DFT results

TiOI + I⁻ channel of DEA to gaseous TiOI2; PBE0-D3(BJ)//ωB97X-D3(BJ) (remark: not checked against measurements); 0 K thermochemical limit for the reaction 0.02 eV